DFT results

crystal; space group; functional; energy of mixing from GeSSe and SiSSe in the Pc structure [meV/atom]
SiGeS2Se2; P1, no. 1; LDA; -4.099